Computed values

Within HSE06, Ni3CuO4 (Cmmm) is found to have an electronic contribution to the dielectric constant of 5.39, a real part of the refractive index of 2.32, a birefringence Δn of 0.186, a R (below Eg) of 0.158 and an αe of 10.5 Å³ per formula unit. MgCr5S8 (I-4m2) was studied in r²SCAN+U and HSE06, where its electronic contribution to the dielectric constant equals 7.64, its ionic contribution to the dielectric constant equals 3.06, its real part of the refractive index equals 2.76, its birefringence Δn equals 0.026, its R (below Eg) equals 0.220 and its αe equals 42.9 Å³ per formula unit. Within r2SCAN, KOH·H2O (P2_1/c) is found to have an electronic contribution to the dielectric constant of 2.27, an ionic contribution to the dielectric constant of 4.06, a real part of the refractive index of 1.51, a birefringence Δn of 0.043, a R (below Eg) of 0.041 and an αe of 4.36 Å³ per formula unit. Ni2SrO4 (P2_1/m) was studied in r²SCAN+U and HSE06, where its electronic contribution to the dielectric constant equals 5.21, its ionic contribution to the dielectric constant equals 5.53, its real part of the refractive index equals 2.28, its birefringence Δn equals 0.555, its R (below Eg) equals 0.153 and its αe equals 11.7 Å³ per formula unit. Within HSE06, MnLi2P4O12 (Pnma) is found to have an electronic contribution to the dielectric constant of 2.51, a real part of the refractive index of 1.58, a birefringence Δn of 0.012, a R (below Eg) of 0.051 and an αe of 17.7 Å³ per formula unit. CH3N4NaO2 (P2_1/c) was studied in HSE06, where its electronic contribution to the dielectric constant equals 2.39, its real part of the refractive index equals 1.55, its birefringence Δn equals 0.223, its R (below Eg) equals 0.046 and its αe equals 8.03 Å³ per formula unit. CrVO4-type indium orthovanadate was studied in r2SCAN, where its electronic contribution to the dielectric constant equals 3.86, its ionic contribution to the dielectric constant equals 5.03, its real part of the refractive index equals 1.97, its birefringence Δn equals 0.074, its R (below Eg) equals 0.106 and its αe equals 9.48 Å³ per formula unit. Within HSE06, SrHI (P4/nmm) is found to have an electronic contribution to the dielectric constant of 4.02, a real part of the refractive index of 2.01, a birefringence Δn of 0.003, a R (below Eg) of 0.112 and an αe of 9.30 Å³ per formula unit.